DFT results

SCAN+rVV10 gives trigonal Eu2O2Se in P-3m1 (under uniaxial strain of -3% in the [11-20] direction) a magnetic moment of 2.40 μB/atom.
r²SCAN predicts that tetragonal CoNi2Ga in P4/mmm (under uniaxial strain of -1% in the [001] direction) has a N(E) within ~0.2 eV of EF of 0.591 states/eV per atom, a Fermi velocity averaged over the Fermi surface of 2.857 10⁵ m/s, a spin polarization near the Fermi level of -63.36 %, a maximum local spin moment of 1.792 μB, a strain energy per atom of 0.461 meV per atom and a σ (uniaxial, tension positive) of -1.310 GPa.
r2SCAN+D3(BJ)-ATM predicts that tetragonal KNaCdSnS4 in I-4 has a relative permittivity εr (electronic contribution, averaged over directions) of 4.371, a zero-frequency electronic refractive index (directional average) of 2.091 and a birefringence (ne − no) of -0.084.
PBEsol predicts that hexagonal MoNi3 in P63/mmc has a theoretical VBM–CBM gap of 0.00 eV.